Relaxed structures from a DFT study of the gas-phase protolysis WOCl4 + CH3CH(CH3)OH → WO(CH3CH(CH3)O)Cl3 + HCl

They can include metastable forms and fragments. Learned potentials proposed many of the starting structures.

A free molecule (3 C, 3 Cl, 7 H, 2 O and 1 W atoms, singlet), relaxed in ωB97X-D3(BJ):
16
pbc="F F F"
W 1.655 1.216 -0.893
C -1.007 0.336 1.096
H -2.036 0.161 1.444
H -0.314 0.108 1.92
H -0.922 1.407 0.845
C -0.715 -0.535 -0.116
H -1.384 -0.252 -0.948
C -0.81 -2.026 0.158
H -0.559 -2.603 -0.743
H -1.836 -2.284 0.464
H -0.12 -2.314 0.966
O 0.606 -0.259 -0.614
Cl 2.156 3.446 -0.624
Cl 2.6 0.922 1.187
Cl -0.115 2.002 -2.169
O 2.802 0.674 -1.975

The reactants' complex (3 C, 4 Cl, 8 H, 2 O and 1 W atoms, singlet), relaxed in ωB97X-D3(BJ):
18
pbc="F F F"
W -0.767 -0.063 2.449
Cl 1.203 0.879 3.174
Cl -2.486 -0.836 1.119
Cl -1.592 2.076 2.158
Cl 0.354 -2.034 2.066
O -1.438 -0.412 3.931
C -0.679 0.418 -1.9
H -0.266 1.411 -2.148
H -0.723 -0.168 -2.83
H -1.702 0.543 -1.516
C 0.194 -0.291 -0.878
H -0.253 -1.258 -0.612
C 1.635 -0.489 -1.315
H 2.211 -0.985 -0.521
H 2.113 0.478 -1.547
H 1.674 -1.114 -2.221
O 0.176 0.453 0.373
H 0.345 1.391 0.217
